{"formula": "trigonal PbGe2SiO8", "sg": "P3m1", "xc": "DFT-PBEsol", "density [g/cm³]": 3.135, "mean distance to the nearest neighbour [Å]": 1.700, "lattice constant a [Å]": 5.708, "lattice constant c [Å]": 9.544, "mean distance from the Pb site to its 4 nearest neighbours [Å]": 1.989}